[PBEsol] LiAl2Pt3Pd6 in C2/m: polycrystalline longitudinal sound velocity = 4.774 km/s, transverse acoustic velocity v_T in polycrystalline form = 2.341 km/s, elastic-constant Debye temperature T_D = 322.9 K
[PBEsol] Ba2ZnSn in Fm-3m: polycrystalline longitudinal sound velocity = 3.036 km/s, transverse acoustic velocity v_T in polycrystalline form = 1.752 km/s, elastic-constant Debye temperature T_D = 177.5 K
[PBEsol] Ni2AuCu in I-4m2: polycrystalline longitudinal sound velocity = 4.675 km/s, transverse acoustic velocity v_T in polycrystalline form = 2.187 km/s, elastic-constant Debye temperature T_D = 317.8 K
[PBEsol] Ti2WCo3Ge3 in Amm2: polycrystalline longitudinal sound velocity = 5.978 km/s, transverse acoustic velocity v_T in polycrystalline form = 3.189 km/s, elastic-constant Debye temperature T_D = 449.0 K
[PBEsol] Y3Sc3AsS5 in Cm: polycrystalline longitudinal sound velocity = 6.135 km/s, transverse acoustic velocity v_T in polycrystalline form = 3.431 km/s, elastic-constant Debye temperature T_D = 424.2 K
[AM05] BaO in F-43m: polycrystalline longitudinal sound velocity = 3.718 km/s, transverse acoustic velocity v_T in polycrystalline form = 1.442 km/s, elastic-constant Debye temperature T_D = 164.9 K [experiment: BaO (rock salt, Fm-3m): longitudinal speed of sound 4.528 km/s (296 K, adiabatic, Hill average of single-crystal constants, ultrasonic pulse), transverse speed of sound 2.473 km/s (280 K, adiabatic, Hill average of single-crystal constants, ultrasonic pulse), Debye temperature 290.9 K (298 K, from elastic constants, Hill average of single-crystal elastic constants, ultrasonic pulse)]
[PBEsol] Sc6BiSb2Se3 in C2/m: polycrystalline longitudinal sound velocity = 4.813 km/s, transverse acoustic velocity v_T in polycrystalline form = 2.747 km/s, elastic-constant Debye temperature T_D = 323.5 K
[r²SCAN] Fe4PtNi in Pmmm (remark: doubtful: it relaxed to a cell whose proportions differ from the given one's by over 8%): polycrystalline longitudinal sound velocity = 5.177 km/s, transverse acoustic velocity v_T in polycrystalline form = 2.539 km/s, elastic-constant Debye temperature T_D = 366.0 K
[HSE06] Ba4Rh2AgAuN2 in I4/mmm: polycrystalline longitudinal sound velocity = 3.727 km/s, transverse acoustic velocity v_T in polycrystalline form = 2.022 km/s, elastic-constant Debye temperature T_D = 229.3 K
[r²SCAN] MgHg2Hf3Ti3Ag3 in Cmm2: polycrystalline longitudinal sound velocity = 4.002 km/s, transverse acoustic velocity v_T in polycrystalline form = 2.114 km/s, elastic-constant Debye temperature T_D = 263.1 K
[PET-OMat-S (machine-learned potential)] YbGa in Pm-3m: polycrystalline longitudinal sound velocity = 3.200 km/s, transverse acoustic velocity v_T in polycrystalline form = 1.568 km/s, elastic-constant Debye temperature T_D = 187.5 K
[PBEsol] ZrNb2Co4Ge4 in Immm: polycrystalline longitudinal sound velocity = 6.132 km/s, transverse acoustic velocity v_T in polycrystalline form = 3.296 km/s, elastic-constant Debye temperature T_D = 455.9 K